Q: What does PBEsol give for Ta_{Mo} in Cs₃MoO₃F₃ (space group R3) (1 out of 4)?
A: The net spin moment of the cell is 1 μB and the largest spin moment on one atom is 0.306 μB.

Q: What does r²SCAN+D3(BJ)-ATM give for Yᵢ (q = 0) in K₂YBiS₄ (space group P2/m) (32-site supercell)?
A: The net spin moment of the cell is 1 μB and the largest spin moment on one atom is 0.300 μB.

Task: estimate the r²SCAN+rVV10 result for N_{O} in Li₈PtO₆ (space group R-3) (N doping level: 16.7%).
Answer: net spin moment of the cell 1 μB and largest spin moment on one atom 0.608 μB

Task: estimate the r2SCAN result for Ni_{Ge} in cadmium germanium phosphide chalcopyrite (1 out of 8).
Answer: net spin moment of the cell 2 μB and largest spin moment on one atom 0.848 μB